DFT results

Compound; Symmetry; System; Method; Remark; Result; expt.
Zn5Pd; Amm2; -; hybrid DFT (HSE06); -; theoretical band-gap energy 0.00 eV; -
W2VHfO10; Cm; -; SCAN+rVV10; -; magnetic moment per atom 0.05 μB/atom; -
Zr2InSn; P4/mmm; neutral Sn vacancy, 32-atom cell; DFT (LDA); -; density of states within about 0.4 eV of the Fermi energy 0.664 states/eV per atom; -
PdMn2Sc3Ge3; Amm2; (010) surface plane, t_film = 5.6 Å; DFT-PBEsol; not the ground state; WF 3.45 eV; -
Au6RhZr2; C2/m; -; WC; -; theoretical band-gap energy 0.00 eV; -
wurtzite InN; -; -; r2SCAN0; -; "theoretical largest spacing between adjacent energy levels near the Fermi level 1.558 eV; theoretical gap between the highest occupied and lowest unoccupied levels 1.558 eV"; band gap = 0.7 eV (wurtzite, 298 K, approximate)
CsAsH2; Cm; (010) surface plane, t_film = 14.8 Å; WC; -; electron affinity 1.32 eV; -
ZnCo3Sc4; P4/mmm; Al_Zn, 1-in-4 replacement; DFT-PBEsol; doubtful; total spin magnetic moment of the cell 2.511 μB; -
Zr2Y3CaN6; C2/m; -; r2SCAN+SOC; -; density of states within about 0.4 eV of the Fermi energy 0.141 states/eV per atom; -
MgCdZn2Se3S; Cm; -; DFT (LDA); doubtful: it includes the strain energy of another functional's geometry; formation energy from the elements -0.78 eV per atom; -
Ti2V2C3; C2/m; (010) surface, 6.0 Å film; DFT-PBEsol; -; WF 3.56 eV; -
Sn2WMo2S10; P1; neutral W-on-Mo antisite, 30-atom cell, from the pure elements; r2SCAN+rVV10; -; ΔEf 0.22 eV; -